Computed values

Crystal & Space group & Case & Theory & Result \\
\hline
LaRuGe$_3$ (0 0 1) surface & I4mm & - & r²SCAN & surface formation energy 1.28 J/m2 \\
K$_3$DyAs$_2$S$_8$ & C2/c & Be in an interstitial position & the study of a defect (r2SCAN+rVV10, against HSE06's band edges) & E$_f$(defect) at E$_F$ = (E$_V$ + E$_C$)/2 for the most favorable chemical potentials 2.45 eV; formation energy of the interstitial with the Fermi level at midgap, referenced to the pure element 0.00 eV \\